DFT results

| Crystal | Symmetry | Case | Method | Remark | Result |
|---|---|---|---|---|---|
| monoclinic HfO₂ | P2₁/c | W_Hf–V_Hf center, total magnetic moment 1 μB for q = -1 and 0 μB for q = -2 | r2SCAN meta-GGA | one charge is never the lowest (negative U); from an extrapolated curve; such barriers missed their lab check, and real ones can be far lower | Marcus capture barrier (electron capture at charge -1) 1.28 eV |
| 4H-SiC | P6₃mc | P_C–Cᵢ center, hexagonal C site, spin moment 0 μB in charge state +3 and 1 μB in charge state +2, metastable in charge state +2 | DD-r²SCAN | it has rearranged away from the named sites; the pair isn't bound at some charges; such barriers missed their lab check, and real ones can be far lower | Marcus capture barrier (electron capture at charge +3) 0.30 eV; classical capture barrier from the configuration-coordinate curves (hole capture at charge +2) 0.29 eV; Marcus capture barrier (hole capture at charge +2) 0.35 eV |